First-principles data

With SevenNet-l3i5 (machine-learned potential), we obtain for Ca4TaNbN6 in C2 a ΔE_f of -1.20 eV/atom.